- ordered AlAs0.5Sb0.5 in Pmn21, at 6 GPa: PBEsol lowest optical phonon at the zone centre (negative if imaginary) 14.32 cm⁻¹, mean lattice thermal conductivity at 300 K 12.58 W/(m K), mean lattice thermal conductivity at 300 K with a single isotope of each element 12.66 W/(m K)
- NiTaSi in F-43m: vdW-DF3-opt1 calculated band gap 0.0 eV
- Cd2Zn in Fm-3m: PBEsol resistivity times mean free path, ρλ (mean over directions) 8.756 10⁻¹⁶ Ω m², Poisson's ratio (Hill average) 0.369, longitudinal speed of sound in a polycrystal 3.217 km/s, transverse speed of sound in a polycrystal 1.466 km/s, elastic Debye temperature 178.8 K
- SnIn2ZnO6 in R3: MACE-MPA-0 (machine-learned potential) lowest optical phonon at the zone centre (negative if imaginary) 102.5 cm⁻¹
- Ti2NbC in C2/m: MACE-MPA-0 (machine-learned potential) lowest optical phonon at the zone centre (negative if imaginary) 86.86 cm⁻¹
- SnIn2ZnP4 in I-42m: MACE-MPA-0 (machine-learned potential) shear modulus (Hill average) 29.11 GPa, Young's modulus (Hill average) 76.43 GPa, elastic constant C11 92.07 GPa, elastic constant C12 54.60 GPa, elastic constant C13 56.40 GPa, elastic constant C33 93.58 GPa
- GeB2ZrS3O3 in P1: PBEsol hole mass (harmonic mean over directions) 1.946 m_e, shear modulus (Hill average) 16.90 GPa, Young's modulus (Hill average) 44.82 GPa, Poisson's ratio (Hill average) 0.326, longitudinal speed of sound in a polycrystal 4.531 km/s
- Al2Zn2Y in I4/mmm: PBEsol phonon-limited resistivity at 300 K 12 μΩ cm
- ZnAgSbO4 in I-4: MACE-MPA-0 (machine-learned potential) formation energy -1.1 eV/atom
- AlAgBa in P4/nmm: r2SCAN formation energy -0.2 eV/atom
- Ni3AuIn4 in Im-3m: HSE12 lowest optical phonon at the zone centre (negative if imaginary) 26.72 cm⁻¹
- SnCuAg2 in P4/mmm: HSE06 calculated band gap 0.0 eV
- AlInAg2Te4 in I-4: OFR2 (remark: doubtful: it includes the strain energy of another functional's geometry) formation energy -0.3 eV/atom
- Co3Ge in I4/mmm: r²SCAN+SOC net magnetic moment 1.0 μB/atom
- Ga2ScY in Amm2: r2SCAN volume 22 Å³/atom
- CuNi2Co in P4/mmm: HSE06 density of states within about 0.4 eV of the Fermi level 0.391 states/eV per atom, spin polarisation near the Fermi level -46.25 %, largest spin moment on one atom 2.269 μB